First-principles data

At the r2SCAN level, an O atom (bonded to 2 Ga and 1 Zn; 3.45 Å from the defect) at an O vacancy holding one H (charge +1; as H on metal; the missing O was bonded to 2 In and 1 Zn; nearest metals Zn at 1.9 Å, In at 2.1 Å, In at 2.3 Å, Ga at 3.2 Å and Ga at 3.3 Å) in amorphous InGaZnO4 (cooled at 270 K/ps) (remark: such values missed their lab check; a learned potential made the glass) shows a quadrupole coupling C_Q of ¹⁷O of 5.58 MHz and a field-gradient asymmetry η of 0.33.